DFT results

compound & symmetry & case & method & remark & result & experiment \\
\hline
HfZrAs4 & Pmn21 & neutral Zr vacancy, 24-atom cell & PBEsol & - & mean outward shift of the defect site's first shell of neighbours -0.033 Å; largest shift of a host atom 0.202 Å & - \\
CdPt5As & P4/mmm, no. 123 & Pb(As) center, 1 in 4 & PBE & - & density of states within about 0.4 eV of the Fermi level 0.499 states/eV per atom & - \\
Sn4S3Se5 & Pm, no. 6 & As(S) center (site 1 of 3), 1 in 6 & SevenNet-l3i5+D3(BJ) (machine-learned potential) & - & substitution energy 1.23 eV & - \\
Co2VZrSi2 & Pmn21, no. 31 & - & MACE-MPA-0 (machine-learned potential) & - & bulk modulus 184 GPa & - \\
LaTe3 & - & two-dimensional structure & r2SCAN & - & work function 5.65 eV & - \\
2H-WTe2 & P63/mmc & sheet, 4 layers & rev-vdW-DF2 & - & electron affinity 3.96 eV & - \\
In2SeS & P-3m1, no. 164 & two-dimensional structure, 2 layers & PBE+D3 & - & ionization energy 5.96 eV & - \\
ScSbSTe2 & Cm & sheet, 2 layers & PBE & doubtful & work function 4.56 eV & - \\
Cd3SeTe2(010) slab & Imm2, no. 44 & 6.7 Å film & PBEsol & - & surface energy 0.30 J/m2 & - \\
ZnCdSSe & P3m1, no. 156 & - & PBE & - & lattice constant a 4.109 Å; lattice constant c 13.58 Å & - \\
Al5P2As3(100) slab & I-4m2, no. 119 & 4.0 Å film & HSE06 & - & electron affinity 3.49 eV & - \\
GaAlB2N4 & Amm2, no. 38 & - & HSE06@PBE & - & calculated band gap 4.47 eV & - \\
C15 Mo2Zr & - & Mo(Zr)^× center, 24-atom cell, Zr-rich & PET-MAD-S 1.6 (machine-learned potential) & - & formation energy 1.50 eV & - \\
CsRbSnI6 & F-43m & neutral Cs-on-Rb antisite, 36-atom cell & PBEsol & - & mean outward shift of the defect site's first shell of neighbours 0.021 Å; largest shift of a host atom 0.021 Å & - \\
WTaSe4 & P-6m2, no. 187 & I(Se) center (next to 3 Ta), 1 in 16 & LDA & - & density of states within about 0.4 eV of the Fermi level 0.267 states/eV per atom & - \\
Cd2MnS3 & P3m1 & Se substituting for S (next to 3 Cd and 1 Mn), 1 in 12 & PBEsol & not the ground state & net spin moment of the cell 20 μB; largest spin moment on one atom 4.623 μB & - \\
Co2LiO4 & P2/m, no. 10 & Fe(Co) center (site 2 of 2), 25% Fe & vdW-DF2 & - & density of states within about 0.4 eV of the Fermi level 0.543 states/eV per atom; spin polarisation near the Fermi level -60.47 %; net spin moment of the cell 2.996 μB; largest spin moment on one atom 1.895 μB & - \\
GeIn2Te4 & R-3m & sheet, 1 layer & LDA (VWN) & - & density of states within about 0.2 eV of the Fermi level 0.236 states/eV per atom & - \\
InAl2YN4 & Cmmm, no. 65 & - & revTPSS & doubtful & hole mass (harmonic mean over directions) 0.590 m_e & - \\
TaHfSe3Te & Pm, no. 6 & Y(Hf) center (next to 6 Se), 12.5% Y & r2SCAN+D3(BJ) & doubtful: the cells may differ in a second way, such as a distortion that only some of them made, so their differences needn't come from the stated change & density of states within about 0.4 eV of the Fermi level 0.312 states/eV per atom & - \\
BaHfCCl & R3m & (11-20) surface, 7.1 Å film & PBEsol & doubtful: the gap is so narrow that the bands may be crossed or inverted & calculated smallest direct gap 0.127 eV & - \\
AlNi(11-20) slab & R-3m, no. 166 & 5.4 Å film & PET-OMat-S (machine-learned potential) & - & surface energy 1.59 J/m2 & - \\
MoWO6 & Pm, no. 6 & two-dimensional structure, 1 layer & rev-vdW-DF2 & doubtful & electron affinity 7.24 eV & - \\
SnZnO3(001) slab & C2/m, no. 12 & 12.0 Å film & PBE & - & calculated band gap 1.54 eV & SnZnO3 (phase not stated): band gap = 3.5 eV (1e+20 carriers per cm³) \\